Computed values

With r2SCAN+D4, we obtain for Na5PO4Te in P4/nmm a lowest optical phonon frequency at Γ (imaginary shown as negative) of 17.11 1/cm, an average high-frequency dielectric constant of 2.780, a long-wavelength index of refraction (isotropic average) of 1.667 and a Δn (ne − no) of -0.009.
Calculations on BPt4Si in C2/m with MACE-MPA-0 (machine-learned potential) yield a compression modulus of 189 GPa.